Calculated properties

Compound	System	Functional	Remark	Result
amorphous phase of In-Ga-Zn-O with 1:3:6 cation stoichiometry	O atom (bonded to 1 In, 1 Ga and 2 Zn; 3.20 Å from the defect) at an O vacancy holding one H (charge -1; as H on metal; the missing O was bonded to 1 In, 1 Ga and 1 Zn; nearest metals Ga at 2.1 Å, Zn at 2.3 Å, Zn at 3.1 Å, In at 3.4 Å and Zn at 3.5 Å)	HSE06 on r2SCAN geometries	such values missed their lab check; a learned potential made the glass; it may ionize in a larger cell; metals trap two of the electrons, and in HSE06 such forms are almost never as stable as charge +1	¹⁷O quadrupolar coupling constant C_Q 4.28 MHz
interstitial C near the interface of SiO2 on the polar faces of 4H-SiC	2.2 Å into the amorphous SiO2 from interface 2, the C face, (000-1), of 4H-SiC against SiO2, bonded to 2 O + 1 Si at charge +2, bonded to 1 O + 2 Si at charge -2, Fermi level at the VBM of 4H-SiC, against graphite	HSE06	one site in one model; not checked against measurements	E^f (q = +2) 2.98 eV; E^f (q = -1) 7.48 eV; E^f (q = -2) 11.63 eV
clean (110) surface of NiAl	reaction aniline → C6H6N* + H* (by C-H scission), 0.92 nm² surface unit cell, gas-phase pressure of 10 Pa	transition-state theory on rev-vdW-DF2//r2SCAN+rVV10	this method missed its lab check on sticking probabilities; assumes that the H is carried off; with estimated vibrations	log10 of the site-normalized net reaction rate in s⁻¹ at 150 °C, with competing channels neglected -3.0; log10 of the site-normalized net reaction rate in s⁻¹ at 250 °C, with competing channels neglected -2.6; log10 of the site-normalized net reaction rate in s⁻¹ at 350 °C, with competing channels neglected -2.3; log10 of the site-normalized net reaction rate in s⁻¹ at 450 °C, with competing channels neglected -2.0
Cl-doped Σ19 (116)[1-10] symmetric tilt grain boundary in bcc Mo	0.61 nm² per solute atom	r2SCAN	this method missed its lab check	minimum segregation energy over all sites, relative to a substitutional site in bulk Mo (negative if bound) -3.20 eV